1. MnFe₂Au [#25]: r2SCAN (remark: not the ground state; doubtful: it includes the strain energy of another functional's geometry) formation energy 0.0 eV atom⁻¹
2. In₅BP₆ [#8]: PET-OMat-S (machine-learned potential) formation energy -0.1 eV atom⁻¹
3. ordered Mg₀.₂₅Cd₀.₅Zn₀.₂₅S [#160]: SevenNet-0 (machine-learned potential) formation energy -0.9 eV atom⁻¹
4. BaPbZr₂O₆ [#123]: PBE formation energy -2.9 eV atom⁻¹
5. ordered Mg₀.₅Cd₀.₂₅Zn₀.₂₅Te [#156], P3m1 configuration, 10% heteroatomic pairs: PBE (remark: doubtful: it includes the strain energy of another functional's geometry) formation energy -0.6 eV atom⁻¹
6. ScAlO3 [Imma]: LAK (remark: doubtful: it includes the strain energy of another functional's geometry) formation energy -3.5 eV atom⁻¹
7. ordered Sn₀.₃Ge₀.₃Si₀.₄ [#44]: PBE formation energy 0.1 eV atom⁻¹
8. Al₂NP [#160]: LDA formation energy -0.8 eV atom⁻¹
9. ordered Ge₀.₈₇₅Si₀.₁₂₅ [#156]: LDA formation energy 0.0 eV atom⁻¹
10. VAl₃O₆ [#146]: r2SCAN (remark: doubtful: it includes the strain energy of another functional's geometry) formation energy -3.2 eV atom⁻¹
11. Ag₂Cu₇Sn₂Sb [#156]: SevenNet-l3i5 (machine-learned potential) formation energy 0.1 eV atom⁻¹
12. silver antimony selenide [#166]: PBEsol formation energy -0.2 eV atom⁻¹ [expt.: AgSbSe2 (Fm-3m): formation enthalpy = -91 kJ/mol (298 K, EMF)]
13. MgAs₂O₆ [#113]: r2SCAN (remark: doubtful: it includes the strain energy of another functional's geometry) formation energy -1.6 eV atom⁻¹
14. Ge₁₁Sn₃ [#8]: PBE (remark: doubtful: it includes the strain energy of another functional's geometry) formation energy 0.0 eV atom⁻¹
15. ordered Ta₀.₅Nb₀.₅Al₃ [#65]: LAK (remark: doubtful: it includes the strain energy of another functional's geometry) formation energy -0.4 eV atom⁻¹
16. Hf₂Cr₃CN₄ [#166]: PBEsol formation energy -0.9 eV atom⁻¹